ordered Sr0.5Ca0.5ZnSn in P3m1; BEEF-vdW; volume: 26.7 Å³ per atom
MgPdZn2 in I4/mmm; LDA; density of states within about 0.2 eV of the Fermi level: 0.212 states/eV per atom; mean Fermi velocity: 10.42 10⁵ m/s
Co3 Ga1 Mg2 in R-3m, (0001) plane strained biaxially by +1%; PBEsol+DMFT; largest lasting moment of a d shell in the paramagnet: 0.737 μB; largest instantaneous moment of a d shell: 1.514 μB; mass enhancement of the quasiparticles: 2.448
Li1 S2 Sm1 in R-3m, strained +2.25% in shear between [0001] and [11-20]; SevenNet-0 (machine-learned potential); lowest optical phonon at the zone centre (negative if imaginary): 69.33 cm⁻¹
Ag3 Al2 Ga1 S6 in P31m; r²SCAN; highest zone-centre vibration of the computed cell: 416.0 cm⁻¹; energy of mixing from AgAlS2 and AgGaS2 in the P3m1 structure: 1.581 meV/atom
NaLaRuH6 in F-43m; DD-RSH-CAM+SOC; theoretical band gap: 4.66 eV
ordered Zn0.5Cd0.25Hg0.25S in P-42m; Stillinger-Weber (force field); shear modulus (Hill average): 27.61 GPa; Young's modulus (Hill average): 73.84 GPa; highest zone-centre vibration of the computed cell: 445.5 cm⁻¹; energy of mixing from Cd3HgS4 and Zn3HgS4 in the P-43m structure: 11.39 meV/atom; Poisson's ratio (Hill average): 0.337; longitudinal speed of sound in a polycrystal: 4.590 km/s
S2 Sr3 Te1 in P-3m1; SOGGA11-X; theoretical smallest direct gap: 4.676 eV
ordered Cd0.75Zn0.25Se0.25Te0.75 in R3m, (10-10) plane strained biaxially by -1.5%; PBEsol (remark: without LO-TO splitting); highest zone-center phonon frequency: 217 cm⁻¹
InNiSe2 in P-6m2; r²SCAN (remark: doubtful); density of states within about 0.4 eV of the Fermi level: 0.731 states/eV per atom
Bi1 In4 Sb3 in P-43m, uniaxial ε_[001] = +2.4%, ε⊥ = 0; MACE-MPA-0 (machine-learned potential) (remark: without LO-TO splitting); highest zone-center phonon frequency: 163 cm⁻¹
C1 N1 in Pnnm; PBEsol; lowest optical phonon at the zone centre (negative if imaginary): 289.9 cm⁻¹
H3 I1 Rb4 in Pm-3m; HSE06; theoretical band gap: 3.69 eV
Ni3CuAl2 in P4/mmm; HSE06; theoretical band gap: 0.00 eV
Ag1 Ca1 O2 in C2/m; AM05; theoretical band gap: 0.00 eV
NaCl-type gallium monotelluride, [111] axis strained uniaxially by -1%; PET-OMat-S (machine-learned potential); energy relative to the unstrained cell: 0.477 meV/atom; uniaxial stress, positive in tension: -0.563 GPa
Cd1 Cs1 K1 O2 in C2/m; PBEsol; lowest optical phonon at the zone centre (negative if imaginary): 34.89 cm⁻¹
InGaSSe in R3m, -2% biaxial strain in the (0001) plane; vdW-DF3-opt1; volume: 24.2 Å³ per atom
tantalum monophosphide in I4_1md, [001] axis strained uniaxially by -3.6%; PBEsol; energy relative to the unstrained cell: 15.79 meV/atom; uniaxial stress, positive in tension: -9.085 GPa
Al1 B1 Ga3 P5 in R3m; PET-MAD-S 1.6 (machine-learned potential); volume: 18.5 Å³ per atom
MgHg3ZnTe5 in R3m, +1.2% uniaxial strain along [11-20]; r²SCAN; lattice constant a: 4.568 Å; lattice constant c: 55.79 Å; density: 6.514 g/cm³; mean distance to the nearest neighbour: 2.775 Å; shortest distance from Hg to its first shell of neighbours: 2.825 Å; longest distance from Hg to its first shell of neighbours: 2.850 Å
Ga2BP3 in Cmc21, +1.5% uniaxial strain along [010], other dimensions held; PBEsol; lowest optical phonon at the zone centre (negative if imaginary): 94.39 cm⁻¹
BaSrCaTeO6 in Cm; SevenNet-0 (machine-learned potential); volume: 15.0 Å³ per atom
C2 P1 Ta4 Zn1 in P-6m2; PBEsol; resistivity at 300 K: 29.9 μΩ cm
As2 Bi1 O8 Sc1 in Pnc2; SevenNet-0 (machine-learned potential); bulk modulus: 124 GPa
Cu1 Ga1 La1 Mg1 in F-43m; PBEsol; elastic Debye temperature: 263.6 K
CrSi2 in P6422; r²SCAN; density: 5.172 g/cm³; mean distance to the nearest neighbour: 2.452 Å; lattice constant a: 4.365 Å; lattice constant c: 6.314 Å; mean distance from the Cr site to its 10 nearest neighbours: 2.494 Å [measured: density 4.91 g/cm³ (C40), a = 4.431, c = 6.364 Å (single crystal, XRD)]
Ag1 As1 Cl6 Cs1 in C2; r²SCAN; density: 2.880 g/cm³; mean distance to the nearest neighbour: 2.515 Å; lattice constant a: 7.080 Å; lattice constant b: 11.45 Å; β of the conventional cell: 94.01 °; mean distance from the Cs site to its 6 nearest neighbours: 3.494 Å
Ni1 Rh2 Ta1 in P4/mmm; r2SCAN-L; theoretical band gap: 0.00 eV
ordered Mg0.25Cd0.75Te in P-43m; LAK; volume: 36.8 Å³ per atom
NbVRh2Pt2Zn2 in C222; OFR2; density of states within about 0.2 eV of the Fermi level: 0.450 states/eV per atom; spin polarisation near the Fermi level: 31.01 %; largest spin moment on one atom: 0.713 μB
Ba2 O4 W1 in I4/mmm; HSE06; density of states within about 0.2 eV of the Fermi level: 0.228 states/eV per atom; shear modulus (Hill average): 65.91 GPa; Young's modulus (Hill average): 170.7 GPa; elastic constant C11: 316.7 GPa; elastic constant C12: 95.69 GPa; elastic constant C13: 69.07 GPa